Simulation summary

1. a free-standing (001) film of 6 cation layers cut from tetragonal (P42/nmc) HfO2, indexed on a 3.6 × 3.6 × 5.2 Å cell, with 1 HCl taken up on each face per 25 Å² cell: r2SCAN on r2SCAN+rVV10 geometries (remark: not checked against measurements; the film left that phase as it relaxed, and what it became depends on the search) surface excess energy per unit area relative to the parent crystal and gaseous HCl at 0 K, averaged over both sides 0.170 J/m^2